Calculated properties

Formula; Symmetry; Case; Theory; Result
GeSi2C2Sn; I-4m2; -; rSCAN; D(E) averaged from about 0.4 eV below to about 0.4 eV above EF 0.090 states/eV per atom
TaWMo2Se8; P3m1; bismuth-on-selenium substitution (Bi_Se) (site 5 of 8), 1 in 24; PBE+D3(BJ); "cell length a 3.290 angstrom; cell parameter along the c axis 25.97 angstrom; average bond length at the dopant site (3 nearest neighbors) 3.025 angstrom; lattice volume change on a per-atom basis 0.656 %"
rock-salt zirconium nitride; -; neutral carbon in an interstitial position (C_i), 32-atom cell, Zr-rich; PBE; defect formation enthalpy ΔHf 4.11 eV
Sn2SeTe (11-20) surface; R-3m; 8.7 Å film; r²SCAN; CBM depth below vacuum 3.90 eV
Cu (copper); -; (001)-oriented slab, about 7 Å thick; PBEsol; D(E) averaged from about 0.2 eV below to about 0.2 eV above EF 0.361 states/eV per atom
Ti2NbCN2; P-3m1; -; PBE; bulk modulus K 279 GPa
cubic BaSnO3; Pm-3m; neutral Ba vacancy, 40-atom cell; PBEsol; "average outward displacement of the defect's nearest neighbors 0.119 angstrom; maximum change in position of a host atom 0.119 angstrom"
Mo3CrN4; P-3m1; vanadium-on-chromium substitution, 1 in 4; PET-OMat-S (machine-learned potential); ΔE_sub -1.17 eV